hydroxylated α-cristobalite SiO$_{2}$(101) with 4.9 single silanols per nm², reaction O-SiH(NMe2)2* + NH3 → O-SiH(NH2)(NMe2)* + HNMe2 (co-reactant's ligand exchange; following O-H* + SiH(NMe2)3 → O-SiH(NMe2)2* + HNMe2; the grafted Si is bonded to one O of the surface), surface supercell of 1.63 nm²
functional: ωB97M-V//r²SCAN+rVV10
remark: r2SCAN+rVV10 missed its lab check on barriers; a higher saddle may lie on the way; the saddle covers only a later part of the step; the saddle may be that of another motion
forward barrier, highest climb from a minimum to a saddle point: 0.70 eV
transition state energy with respect to the isolated reactants: 0.04 eV

(110) surface of germanium with every outermost atom terminated by a single hydrogen atom, etch step (*Ge)(*GeH)2Ge(CH3) + HF(g) → (*Ge)(*GeH)GeF(CH3) + *GeH2 (HF breaking the Ge-Ge chain bond), in-plane cell area of 1.36 nm²
functional: HSE06-D3(BJ)//r²SCAN+rVV10
remark: r2SCAN+rVV10 missed its lab check on barriers
activation energy from the adsorbed state: 2.37 eV
barrier height relative to the separated reactants: 2.19 eV
E$_{a}$,rev: 1.26 eV

2×1-reconstructed Si(001) with all other surface sites terminated by H, reaction GeCl3* + H* → GeCl2* + HCl(g) (elimination from an adsorbed fragment; the group's Cl leaves with the other site's H) at the two atoms of one dimer (Si-GeCl3 and Si-H), simulation cell of area 2.36 nm²
functional: r²SCAN+rVV10
remark: not checked against measurements; the saddle may be that of another motion
energy barrier: 2.84 eV

(0001) surface of β-Si$_{3}$N$_{4}$ terminated by NH$_{2}$ (6.0 nm⁻²) and NH (6.0 nm⁻²), etch step (*N)SiF3 + SF4(g) → *N(SF3) + SiF4(g) (SF4 breaking the last Si-N back bond; once the site has reacted with 2 HF; the site also has a dative bond), in-plane cell area of 1.50 nm²
functional: RPBE//r²SCAN+rVV10
remark: r2SCAN+rVV10 missed its lab check on barriers; a higher saddle may lie on the way; other bonds change too; the reference surface relaxed to a lower form; the saddle covers only a later part of the step
activation energy from the adsorbed state: 2.12 eV
barrier height relative to the separated reactants: 2.13 eV

otherwise H-terminated diamond(110), reaction C2H2(g) → C2H2* (addition to dangling bonds; one C atom bonds to the bare site) at a bare C atom, next to one H-capped C atom, supercell area 1.07 nm²
functional: HSE06-D3(BJ)//r²SCAN+rVV10 with a ωB97M-V cluster correction
remark: r2SCAN+rVV10 missed its lab check on barriers
activation energy from the adsorbed state: 0.69 eV
E$_{TS}$ relative to the separated reactants: 0.45 eV
E$_{a}$,rev: 0.89 eV
overall E$_{a}$ (max. rise from any state to a later state): 0.69 eV